1. Pd6Pt3Cu in P21/m: r2SCAN meta-GGA average Bader volume of Pd 14.5 Å3, average Bader volume of Pt 16.3 Å3, average Bader volume of Cu 11.2 Å3
2. HfCu8Au3 in R3m: r2SCAN meta-GGA average Bader volume of Hf 13.1 Å3, average Bader volume of Cu 11.6 Å3, average Bader volume of Au 19.2 Å3
3. Pu2NiSb4 in P-4m2: r²SCAN+rVV10 average Bader volume of Pu 21.5 Å3, average Bader volume of Ni 14.5 Å3, average Bader volume of Sb 28.8 Å3
4. CoIr in C2/m: r2SCAN meta-GGA average Bader volume of Co 9.8 Å3, average Bader volume of Ir 15.5 Å3
5. ZrTiN in C2/m: r2SCAN meta-GGA average Bader volume of Zr 18.0 Å3, average Bader volume of Ti 13.2 Å3, average Bader volume of N 11.9 Å3
6. MgCoGa2 in P21/c: r2SCAN meta-GGA average Bader volume of Mg 6.0 Å3, average Bader volume of Co 17.4 Å3, average Bader volume of Ga 18.0 Å3
7. BiCdO2Cl in P21/m: r²SCAN+rVV10 average Bader volume of Bi 21.6 Å3, average Bader volume of Cd 15.5 Å3, average Bader volume of O 13.6 Å3, average Bader volume of Cl 28.4 Å3
8. intermetallic LaPd$_{7}$Bi$_{2}$ in I4/mmm: r2SCAN meta-GGA average Bader volume of La 17.8 Å3, average Bader volume of Pd 19.6 Å3, average Bader volume of Bi 22.8 Å3